Computed values

Task: estimate the r2SCAN+rVV10 result for C17H15ClN2O5 [P-1, #2].
Answer: C 2p electron count per atom (filled states) 2.7, centre of gravity of the occupied C 2p states with respect to the top of the valence band -5.36 eV, H 1s electron count per atom (filled states) 0.7, centre of gravity of the occupied H 1s states with respect to the top of the valence band -5.71 eV, O 2p electron count per atom (filled states) 4.3 and centre of gravity of the occupied O 2p states with respect to the top of the valence band -4.73 eV

Q: What does r2SCAN+rVV10 give for Sc5In2Bi2 [Cmce, #64]?
A: The Bi 6s electron count per atom (filled states) is 1.7, the Bi 6s-band center vs. EF (occupied states) is -11.40 eV, the Bi 6p electron count per atom (filled states) is 4.0 and the Bi 6p-band center vs. EF (occupied states) is -2.93 eV.

Q: What does r²SCAN give for Y2Ru2O7 [Fd-3m]?
A: The Y 4d electron count per atom (filled states) is 1.1, the centre of gravity of the occupied Y 4d states with respect to the top of the valence band is -4.69 eV, the Ru 4d electron count per atom (filled states) is 5.9, the centre of gravity of the occupied Ru 4d states with respect to the top of the valence band is -3.61 eV, the O 2p electron count per atom (filled states) is 4.9 and the centre of gravity of the occupied O 2p states with respect to the top of the valence band is -4.30 eV.

Task: estimate the r²SCAN result for yttrium polyphosphate (YP3O9) [Cc, #9].
Answer: Y 4d electron count per atom (filled states) 1.1, centre of gravity of the occupied Y 4d states with respect to the top of the valence band -3.29 eV, P 3p electron count per atom (filled states) 1.1, centre of gravity of the occupied P 3p states with respect to the top of the valence band -5.57 eV, O 2p electron count per atom (filled states) 5.0 and centre of gravity of the occupied O 2p states with respect to the top of the valence band -2.67 eV

Q: What does r²SCAN give for Sc6AsTe3S2 [C2/m, #12]?
A: The Te 5s electron count per atom (filled states) is 1.7, the Te 5s-band center vs. EF (occupied states) is -12.36 eV, the Te 5p electron count per atom (filled states) is 4.7, the Te 5p-band center vs. EF (occupied states) is -3.94 eV, the S 3p electron count per atom (filled states) is 4.7 and the S 3p-band center vs. EF (occupied states) is -5.66 eV.

Q: What does r²SCAN give for Pd3CuAg2 [Cmmm, #65]?
A: The Pd 4d electron count per atom (filled states) is 9.5, the Pd 4d-band center vs. EF (occupied states) is -2.15 eV, the Cu 3d electron count per atom (filled states) is 9.8, the Cu 3d-band center vs. EF (occupied states) is -2.04 eV, the Ag 4d electron count per atom (filled states) is 9.8 and the Ag 4d-band center vs. EF (occupied states) is -4.37 eV.

Q: What does r2SCAN+U give for Mn6O7F5 [P1, #1]?
A: The Mn 3d electron count per atom (filled states) is 4.8, the centre of gravity of the occupied Mn 3d states with respect to the top of the valence band is -3.35 eV, the O 2p electron count per atom (filled states) is 5.0, the centre of gravity of the occupied O 2p states with respect to the top of the valence band is -2.75 eV, the F 2p electron count per atom (filled states) is 5.6 and the centre of gravity of the occupied F 2p states with respect to the top of the valence band is -4.70 eV.

Task: estimate the r²SCAN result for TmNiBi [F-43m].
Answer: Bi 6p electron count per atom (filled states) 3.7 and centre of gravity of the occupied Bi 6p states with respect to the top of the valence band -3.48 eV

Task: estimate the r²SCAN result for La4Cu [I4/m].
Answer: La 5d electron count per atom (filled states) 2.3, La 5d-band center vs. EF (occupied states) -1.11 eV, La 4f electron count per atom (filled states) 0.1, La 4f-band center vs. EF (occupied states) -0.88 eV, Cu 3d electron count per atom (filled states) 9.7 and Cu 3d-band center vs. EF (occupied states) -3.02 eV

Task: estimate the r2SCAN+rVV10 result for Cs2(C6HO4Cl2)2(C6H2O4Cl2)·6H2O [P-1, #2].
Answer: O 2p electron count per atom (filled states) 4.7, centre of gravity of the occupied O 2p states with respect to the top of the valence band -4.46 eV, Cl 3p electron count per atom (filled states) 5.0 and centre of gravity of the occupied Cl 3p states with respect to the top of the valence band -3.62 eV

Q: What does r²SCAN give for dolomite-type barium titanium borate [R-3, #148]?
A: The Ba 5p electron count per atom (filled states) is 5.9, the centre of gravity of the occupied Ba 5p states with respect to the top of the valence band is -10.62 eV, the Ti 3d electron count per atom (filled states) is 1.9, the centre of gravity of the occupied Ti 3d states with respect to the top of the valence band is -3.90 eV, the B 2p electron count per atom (filled states) is 1.0 and the centre of gravity of the occupied B 2p states with respect to the top of the valence band is -4.66 eV.

Task: estimate the r2SCAN+U result for Ba2CaCuFe2F14 [C2/c, #15].
Answer: F 2p electron count per atom (filled states) 5.7 and centre of gravity of the occupied F 2p states with respect to the top of the valence band -2.56 eV

Task: estimate the r²SCAN result for Ca10(AsO4)6S [P-3].
Answer: S 3p electron count per atom (filled states) 5.4 and centre of gravity of the occupied S 3p states with respect to the top of the valence band -0.19 eV

Q: What does r2SCAN+rVV10 give for La4Sb3Se [P2/c]?
A: The La 5d electron count per atom (filled states) is 2.0, the La 4f electron count per atom (filled states) is 0.2, the La 4f-band center vs. EF (occupied states) is -1.94 eV, the Sb 5s electron count per atom (filled states) is 1.5, the Sb 5s-band center vs. EF (occupied states) is -9.08 eV and the Sb 5p electron count per atom (filled states) is 3.7.

Q: What does r²SCAN give for V5Ga2C3 [R-3m]?
A: The C 2p electron count per atom (filled states) is 3.3 and the C 2p-band center vs. EF (occupied states) is -4.77 eV.

Q: What does r²SCAN give for Mn4GaSnC2 [P-6m2, #187]?
A: The Mn 3d electron count per atom (filled states) is 5.6, the Mn 3d-band center vs. EF (occupied states) is -3.02 eV, the Ga 4s electron count per atom (filled states) is 1.2, the Ga 4s-band center vs. EF (occupied states) is -6.74 eV, the Ga 4p electron count per atom (filled states) is 2.3 and the Ga 4p-band center vs. EF (occupied states) is -3.68 eV.

Task: estimate the r²SCAN result for Rh2SnBi [P-6m2, #187].
Answer: Bi 6s electron count per atom (filled states) 1.7, Bi 6s-band center vs. EF (occupied states) -11.53 eV, Bi 6p electron count per atom (filled states) 3.0 and Bi 6p-band center vs. EF (occupied states) -3.71 eV

Task: estimate the r²SCAN result for Ba3ScRhO6 [R-3c].
Answer: O 2p electron count per atom (filled states) 5.1 and centre of gravity of the occupied O 2p states with respect to the top of the valence band -2.86 eV

Q: What does r²SCAN give for Mg4HfIn7 [P-3m1]?
A: The Hf 5d electron count per atom (filled states) is 3.1, the Hf 5d-band center vs. EF (occupied states) is -1.54 eV, the In 5s electron count per atom (filled states) is 1.3, the In 5s-band center vs. EF (occupied states) is -5.10 eV, the In 5p electron count per atom (filled states) is 2.3 and the In 5p-band center vs. EF (occupied states) is -3.23 eV.

Task: estimate the r²SCAN result for Mo [Pm-3n].
Answer: Mo 4d electron count per atom (filled states) 5.1 and Mo 4d-band center vs. EF (occupied states) -2.68 eV

Task: estimate the r²SCAN result for YMoGe [Pnma, #62].
Answer: Ge 4p electron count per atom (filled states) 3.0 and Ge 4p-band center vs. EF (occupied states) -2.61 eV

Q: What does r2SCAN+rVV10 give for C7H7Cl2NO2S [P-1, #2]?
A: The C 2p electron count per atom (filled states) is 2.8, the centre of gravity of the occupied C 2p states with respect to the top of the valence band is -5.12 eV, the H 1s electron count per atom (filled states) is 0.6, the centre of gravity of the occupied H 1s states with respect to the top of the valence band is -6.19 eV, the O 2p electron count per atom (filled states) is 4.8 and the centre of gravity of the occupied O 2p states with respect to the top of the valence band is -3.79 eV.

Task: estimate the r²SCAN result for Y2Rh5ZnGe2 [P4/mbm].
Answer: Ge 4s electron count per atom (filled states) 1.3, Ge 4s-band center vs. EF (occupied states) -10.10 eV, Ge 4p electron count per atom (filled states) 2.8 and Ge 4p-band center vs. EF (occupied states) -4.33 eV

Q: What does r²SCAN give for HfAuGe2 [P4/nmm, #129]?
A: The Ge 4p electron count per atom (filled states) is 2.8 and the Ge 4p-band center vs. EF (occupied states) is -3.47 eV.

Task: estimate the r2SCAN+U+rVV10 result for Mn4SiO4(TeO3)Cl2 [P21/m, #11].
Answer: Te 5s electron count per atom (filled states) 1.4, centre of gravity of the occupied Te 5s states with respect to the top of the valence band -9.47 eV, Te 5p electron count per atom (filled states) 1.9, centre of gravity of the occupied Te 5p states with respect to the top of the valence band -5.20 eV, Cl 3p electron count per atom (filled states) 5.6 and centre of gravity of the occupied Cl 3p states with respect to the top of the valence band -2.62 eV

Task: estimate the r²SCAN result for Pt9ZnSn2 [P4/mmm, #123].
Answer: Sn 5p electron count per atom (filled states) 2.5 and Sn 5p-band center vs. EF (occupied states) -5.21 eV

Q: What does r2SCAN+rVV10 give for C6H8N4 [Pna21, #33]?
A: The C 2p electron count per atom (filled states) is 2.5, the centre of gravity of the occupied C 2p states with respect to the top of the valence band is -5.73 eV, the H 1s electron count per atom (filled states) is 0.5, the centre of gravity of the occupied H 1s states with respect to the top of the valence band is -7.37 eV, the N 2p electron count per atom (filled states) is 4.0 and the centre of gravity of the occupied N 2p states with respect to the top of the valence band is -5.07 eV.

Q: What does r²SCAN give for Hf2Ir5GaB2 [P4/mbm]?
A: The Hf 5d electron count per atom (filled states) is 2.9, the Hf 5d-band center vs. EF (occupied states) is -4.25 eV, the Ir 5d electron count per atom (filled states) is 7.9, the Ir 5d-band center vs. EF (occupied states) is -4.11 eV, the Ga 4s electron count per atom (filled states) is 1.1 and the Ga 4s-band center vs. EF (occupied states) is -8.37 eV.

Task: estimate the r2SCAN+rVV10 result for Cs2SrCaBi2 [P-4m2, #115].
Answer: Cs 5p electron count per atom (filled states) 6.0, centre of gravity of the occupied Cs 5p states with respect to the top of the valence band -9.21 eV, Bi 6s electron count per atom (filled states) 1.8, centre of gravity of the occupied Bi 6s states with respect to the top of the valence band -9.02 eV, Bi 6p electron count per atom (filled states) 4.9 and centre of gravity of the occupied Bi 6p states with respect to the top of the valence band -0.42 eV

Task: estimate the r²SCAN result for Y4Pt9Al24 [P-1, #2].
Answer: Y 4d electron count per atom (filled states) 2.4, Y 4d-band center vs. EF (occupied states) -2.52 eV, Pt 5d electron count per atom (filled states) 9.0, Pt 5d-band center vs. EF (occupied states) -4.60 eV, Al 3p electron count per atom (filled states) 2.2 and Al 3p-band center vs. EF (occupied states) -3.81 eV

Q: What does r2SCAN+rVV10 give for SnBi [Imm2, #44]?
A: The Sn 5s electron count per atom (filled states) is 1.7, the Sn 5s-band center vs. EF (occupied states) is -6.74 eV, the Sn 5p electron count per atom (filled states) is 2.3, the Sn 5p-band center vs. EF (occupied states) is -2.94 eV, the Bi 6s electron count per atom (filled states) is 1.8 and the Bi 6s-band center vs. EF (occupied states) is -10.89 eV.

Q: What does r2SCAN+rVV10 give for C2H12ClNNa2O8P2 [P21/m, #11]?
A: The C 2p electron count per atom (filled states) is 3.2, the centre of gravity of the occupied C 2p states with respect to the top of the valence band is -4.20 eV, the P 3p electron count per atom (filled states) is 1.3, the centre of gravity of the occupied P 3p states with respect to the top of the valence band is -5.19 eV, the O 2p electron count per atom (filled states) is 5.0 and the centre of gravity of the occupied O 2p states with respect to the top of the valence band is -2.88 eV.